Simulation summary

We ran r2SCAN on HSE06 geometries on the Ga self-interstitial in wurtzite gallium(III) nitride (charge +2, spin 1/2, about C3v symmetry, nucleus: Ga with 3 N at 1.94 to 1.95 Å and 6 Ga at 2.43 to 2.51 Å, part of the defect and with the most spin) and found that its CQ(⁶⁹Ga) is -4.53 MHz and its atomic spin population (Voronoi partitioning) is 0.329 electrons.